Computed values

[TM] AlTiV [I4mm, tetragonal], cell parameters taken from CoVAl: net magnetization = 0.16 Bohr magnetons per atom
[hybrid DFT (HSE06)] CaMg2P2 [I4/mmm]: theoretical lowest direct bandgap = 1.857 eV, directionally averaged hole effective mass (harmonic mean) = 0.423 m_e
[revTPSS] titanium [Fd-3m, cubic]: near-Fermi-level density of states (DOS, window half-width ≈ 0.2 eV) = 1.059 states/eV per atom, spin polarization around the Fermi energy = -32.07 %, highest spin moment of any atom = 0.951 Bohr magnetons
[DFT (r2SCAN)] SC16 gallium arsenide [Pa-3, cubic], (001)-plane biaxial strain: +1.6%: theoretical density = 5.564 g/cc, mean distance to the closest neighbouring atom = 2.421 Å, shortest bond length from Ga to its first coordination sphere = 2.421 Å, maximum first-shell bond length around gallium = 2.547 Å, ε⊥ (normal to the (001) plane) = -0.819 %; vs experiment: unstrained GaAs (phase not stated): density 5.34 g/cm³ (single crystal, 4 K)